Calculated properties

Al–CH3CH(CH2)CH3 bond cleavage in Al(CH3CH(CH2)CH3)2Cl* giving Al(CH3CH(CH2)CH3)Cl* + CH3CH(CH2)CH3* on the Al termination of Al3Ta(110) by optB88-vdW//rev-vdW-DF2 (remark: this method puts whole depositions too far uphill; a pose with a barely broken bond is lower) => ΔE_rxn (species adsorbed separately) 0.13 eV
reaction Ru(PhEt)* + O* → Ru(cyclo[C(CHCH3)CHCHCHCHCH])* + OH* on Ru(0001), PhEt: ethylbenzene by optB88-vdW//rev-vdW-DF2 (remark: this method puts whole depositions too far uphill) => ΔE_rxn (species adsorbed separately) 0.43 eV
methylated amorphous SiO2 with 2.8 Si-CH3/nm² and 1.4 OH/nm² (model of SiOCH), reaction O-H* + HfCp(OMe)3 → O-Hf(OMe)3* + CpH (HfCp(OMe)3 = (cyclopentadienyl)trimethoxohafnium), cell footprint 1.45 nm² by rev-vdW-DF2//r²SCAN+rVV10 (remark: not checked against measurements; one patch of a glass that a learned potential made; the slab may have a lower form) => energy of the adsorbed products relative to the separated reactants -0.56 eV, net reaction energy with reactants and products at infinite separation -0.30 eV, ΔEr for non-interacting reactants going to non-interacting products, with the surface annealed -0.66 eV, reaction energy for desorption of the gaseous product 0.25 eV
decomposition of surface-bound CCCHCHCC to surface-bound CCCHCCC and hydrogen adatom on Mo(321) by rev-vdW-DF2 (remark: not checked against measurements) => ΔE_rxn (species adsorbed separately) 0.08 eV
amorphous HfO2 with 6.7×10¹⁴ OH/cm², reaction O-H* + Hf(MeCp)2Me(OMe) → O-Hf(MeCp)2(OMe)* + CH4 (Hf(MeCp)2Me(OMe) = methoxo(methyl)bis(methylcyclopentadienyl)hafnium) at a full inhibitor layer of (dimethylamino)trimethylsilane (bound by SiMe3(NMe2) + H* → SiC3H9* + C2H7N; 2.5 per nm²), less one molecule per cell,, cell footprint 1.19 nm² by ωB97M-V//r²SCAN+rVV10 (remark: not checked against measurements; a spectator ligand has slipped on or left its metal; one patch of a glass that a learned potential made; the separated products may be too high) => net reaction energy with reactants and products at infinite separation -1.13 eV
Si(111) whose top-layer Si atoms each carry one H, etch step (*Si)3SiH + Cl2(g) → (*Si)2SiHCl + *SiCl (Cl2 breaking the Si-Si back bond), simulation cell with a 1.15 nm² cross-section parallel to the surface by ωB97M-V//r²SCAN+rVV10 (remark: not checked against measurements) => energy of reaction at the most stable site found, referenced to the separated reactants -0.73 eV
loss of one I atom from adsorbed SiI3CH3 to the surface, forming SiI2CH3* and I*, on Si-terminated Mo3Si(110) by r²SCAN+rVV10//rev-vdW-DF2 (remark: not checked against measurements) => ΔE_rxn (species adsorbed separately) -0.55 eV
scission of surface-bound B2 to 2 surface-bound B atoms on the Al/Sc termination of Al3Sc(111) by r²SCAN+rVV10//rev-vdW-DF2 (remark: not checked against measurements; the surface itself rearranges; an adsorbed atom has sunk below the surface) => ΔE_rxn (species adsorbed separately) 0.91 eV
decomposition of surface-bound CH2CH2OH to surface-bound CHCH2OH and hydrogen adatom on Co(0001) by RPBE//rev-vdW-DF2 (remark: not checked against measurements) => ΔE_rxn (species adsorbed separately) -0.05 eV
β-Si3N4(0001) with 6.0 NH2 and 6.0 NH per nm², etch step (*N)2GeF2 + HCl(g) → (*N)GeClF2 + *NH (HCl breaking the Ge-N back bond; once the site has reacted with 1 HF; Ge in place of the reacting Si atom; the site also has a dative bond to *NH2), 1.50 nm² cell by RPBE//r²SCAN+rVV10 (remark: not checked against measurements; other bonds change too) => energy of reaction from isolated reactants to product at the most favorable site sampled -0.82 eV
the reaction Ir(CH2CHCH2)3* → Ir(CH2CHCH2)2(CH2CHCH)* + H* on Ir(211) by optB88-vdW//rev-vdW-DF2 (remark: this method puts whole depositions too far uphill) => ΔE_rxn (species adsorbed separately) -0.76 eV
clean C54-TiSi2(001) surface, reaction Hf(NMe2)4 → Hf(NMe2)3* + NMe2* (Hf(NMe2)4 = tetrakis(dimethylamido)hafnium) at a full inhibitor layer of pyridine (bound by pyridine → C5H4N* + H*; 3.8 per nm²), cell footprint 1.57 nm² by rev-vdW-DF2//r²SCAN+rVV10 (remark: not checked against measurements; the inhibitors move aside, over an unknown barrier; the slab has a lower form) => energy of the adsorbed products relative to the separated reactants 1.05 eV